DFT results

Calculations on BaSrErTaO6 (I-4) (nonmagnetic calculation) with r2SCAN+rVV10 yield a formation enthalpy of -3.56 eV/atom.
With r2SCAN+rVV10, we obtain for SbP (Pnma) a formation enthalpy of 0.08 eV/atom.
With r²SCAN, we obtain for NiMoN2 (P6_3/mmc) a formation enthalpy of -0.27 eV/atom.
Calculations on SF4 (Fdd2) with rev-vdW-DF2 yield a formation enthalpy of -1.68 eV/atom.
Calculations on La2RuIrB2 (P2_1) with PBEsol yield a formation enthalpy of -0.49 eV/atom.
With r²SCAN, we obtain for SrWSiN4 (P6_3) a formation enthalpy of -1.09 eV/atom.
Calculations on Hf6Fe23 (Fm-3m) with r²SCAN yield a formation enthalpy of -0.15 eV/atom.
With r2SCAN+rVV10, we obtain for As2Se5 (Cc) a formation enthalpy of -0.04 eV/atom.
Calculations on CaLaVMoO6 (P2_1) with r²SCAN yield a formation enthalpy of -2.94 eV/atom.
With HSE06, we obtain for Li2GaGeO3N (P2_1) a formation enthalpy of -1.67 eV/atom.
With r2SCAN+rVV10, we obtain for HgCdSe2 (P-4m2) a formation enthalpy of -0.47 eV/atom.
Calculations on Li3Ti2O5 (C2/m) with r2SCAN+U yield a formation enthalpy of -2.85 eV/atom.
Calculations on Rb4O (Cmmm) with optB86b-vdW yield a formation enthalpy of -0.66 eV/atom.
Calculations on KCa2CuV2O8 (P-1) with HSE06 yield a formation enthalpy of -2.47 eV/atom.
When HfO2 (monoclinic, P21/c) is measured, the formation enthalpy is -1113 kJ/mol (298 K). Calculations on rutile HfO2 (P4_2/mnm) with r2SCANh yield a formation enthalpy of -3.79 eV/atom.
With r²SCAN, we obtain for Fe2Zn (I4/mmm) a formation enthalpy of 0.05 eV/atom.
Calculations on Mg2AsI6Br (P-3) with HSE06 yield a formation enthalpy of -0.87 eV/atom.
With optB86b-vdW, we obtain for W2SiSe2S4 (P-3m1) a formation enthalpy of -0.68 eV/atom.
Calculations on La5GaSe4 (I4/m) with r2SCAN+rVV10 yield a formation enthalpy of -1.98 eV/atom.
With r²SCAN, we obtain for NaBiTe2 (Fd-3m) a formation enthalpy of -0.65 eV/atom.
Calculations on Li2Rh (P63/mmc) with r²SCAN yield a formation enthalpy of -0.11 eV/atom.
With r2SCAN+U, we obtain for NaAgCo2O4 (P-3m1) a formation enthalpy of -1.23 eV/atom.
Calculations on CaVO3 (Pnma) with r2SCAN+U yield a formation enthalpy of -2.95 eV/atom.
With r2SCAN+rVV10, we obtain for PbSnO3 (R-3) a formation enthalpy of -1.66 eV/atom.
Calculations on YNbO2(SeO3)2 (Cmce) with r²SCAN yield a formation enthalpy of -2.14 eV/atom.
Calculations on Mg4NiSb (Cmce) with r²SCAN yield a formation enthalpy of -0.16 eV/atom.
Calculations on CsAu2In3 (P-3m1) with r²SCAN yield a formation enthalpy of -0.29 eV/atom.
Calculations on Rb2Te2 (P6_3/mmc) with r2SCAN+rVV10 yield a formation enthalpy of -1.00 eV/atom.
With r²SCAN, we obtain for Sc3Rh4Al (P4/nmm) a formation enthalpy of -1.10 eV/atom.
With r²SCAN, we obtain for InWO4 (Pnma) a formation enthalpy of -2.04 eV/atom.
Calculations on Ti2NbRe (Fm-3m) with r²SCAN yield a formation enthalpy of -0.13 eV/atom.
Calculations on MnPdPt2O6 (P2/m) with r2SCAN+U yield a formation enthalpy of -1.00 eV/atom.